Simulation summary

| formula | case | theory | remark | result |
|---|---|---|---|---|
| amorphous Al2O3 with 7.2 OH per nm², carrying the product of MoF6 → MoF5* + F* (with one of the surface's O pulled off it and onto the Mo in the product's settled form, so that the unit has no bond to the surface) | reaction MoOF5* + H2 → MoHF5(OH)*, surface cell area 1.11 nm² | r²SCAN+rVV10 | one patch of a glass that a learned potential made; the precursor's own reaction is doubtful; the slab has a lower form | length of the new H-O bond in the product 0.96 Å; length of the new Mo-H bond in the product 1.65 Å |
| dried amorphous SiO2, with strained, exposed Si and 1.4 free OH per nm² | reaction PH3 → PH2* + H* (with the H going to the surface's O, opening one of the surface's Si-O bonds), 1.45 nm² cell | r²SCAN+rVV10 | one patch of a glass that a learned potential made; the slab has a lower form | length of the new H-O bond in the product 0.96 Å; length of the new P-Si bond in the product 2.23 Å |
| a-HfO2 (6.7 OH/nm²) | reaction PhPO3H2 → C6H6O3P* + H* (by O-H scission; PhPO3H2 = phenylphosphonic acid), surface cell area 1.19 nm² | r²SCAN+rVV10 | one patch of a glass that a learned potential made | length of the new H-O bond in the product 0.98 Å; length of the new O-Hf bond in the product 2.14 Å |